compound & space group & method & result \\
\hline
C$_{14}$H$_{12}$F$_2$N$_4$S$_2$ & P$\bar{1}$ & r2SCAN+rVV10 & n(S 3p) per atom summed over filled states 3.9; occupied S 3p band center relative to the valence band maximum -3.16 eV; n(F 2p) per atom summed over filled states 5.2; occupied F 2p band center relative to the valence band maximum -6.63 eV \\
Co2NiPd & P4/nmm & r²SCAN & real part of the dielectric function at 633 nm -14; imaginary part of the dielectric constant at a wavelength of 633 nm 23 \\
KTlS$_2$H$_2$ & I4/m & r²SCAN & occupied H 1s band center relative to the valence band maximum -4.65 eV; n(S 3p) per atom summed over filled states 4.8; occupied S 3p band center relative to the valence band maximum -1.89 eV \\
PtLa$_8$Se$_4$S$_3$ & R$\bar{3}$m & r2SCAN+rVV10 & ε$_2$^inter(0.5 eV) 50; ε$_2$^inter(0.75 eV) 36; ε$_2$^inter(1 eV) 33; ε$_2$^inter(1.25 eV) 13; ε$_2$^inter(1.5 eV) 7.4; ε$_2$^inter(2 eV) 3.5 \\